Calculated properties

PBE gives In2CdSe2Te2 (space group Ama2, no. 40) a density of 5.262 g cm⁻³, an average nearest-neighbor distance of 2.704 angstrom, a lattice parameter along the a axis of 8.689 angstrom, a b lattice parameter of 8.991 angstrom and a c-axis length of 12.20 angstrom. LDA gives alpha-PbF2 (space group Pnma, no. 62) a calculated direct gap Eg,dir of 4.350 eV. As measured, PbF2 (cubic, Fm-3m) has a band gap of 5.0 eV. GW (G₀W₀@PBE) predicts that rock-salt LiCl (space group Fm-3m) (at 4.5 GPa) has a calculated band gap of 9.55 eV. Experimentally, LiCl (NaCl structure, Fm-3m) at ambient pressure has a band gap of 9.3 eV. SCAN gives SnSe (space group F-43m, no. 216) (remark: doubtful: it includes the strain energy of another functional's geometry) a relative energy E_rel (reference: Pnma structure) of 312.2 meV/atom.